[PET-OMAD-S+D3(BJ) (machine-learned potential)] Sr₂GaP₂O₈F₂ (P2₁/c), +1.5% biaxial strain parallel to (001), zero out-of-plane strain (remark: without LO-TO splitting): maximum zone-center phonon frequency (no LO-TO splitting) = 1030 cm⁻¹
[rev-vdW-DF2] VPtS₃Se (P3m1), nonmagnetic calculation: density of states N(E) averaged over approximately E_F ± 0.4 eV = 0.490 states/eV per atom, energy relative to the solution obtained from ferromagnetic initial spins = 73.95 meV per V atom
[rVV10] C10H5ClF2P2OS (P-1): G_Hill = 4.69 GPa, E_VRH = 12.55 GPa, Poisson's ratio ν_H in the Hill approximation = 0.339
[BEEF-vdW] Hf₂Si₃Ge (Amm2): density of states N(E) averaged over approximately E_F ± 0.2 eV = 0.266 states/eV per atom
[SevenNet-l3i5 (machine-learned potential)] Lu₄Pd₅In intermetallic (P4/mmm): lowest ω_opt(Γ) (< 0 if imaginary) = 25.38 cm⁻¹
[DFT (r2SCAN)] Cs2MnCl4 (I4/mmm) (remark: not the ground state): net magnetization = 0.71 μB per atom
[HSE06+D3(BJ)] Ta₂Se (tantalum selenide) (P4/nmm), under biaxial strain of -2% in the (001) plane: density of states N(E) averaged over approximately E_F ± 0.2 eV = 0.384 states/eV per atom, half-trace of the in-plane stress tensor (compression negative) = -9.507 GPa
[hybrid DFT (HSE06)] Pt₄GeTe₅ (R3̄m), under biaxial strain of -2.4% in the (112̄0) plane: density of states N(E) averaged over approximately E_F ± 0.2 eV = 0.403 states/eV per atom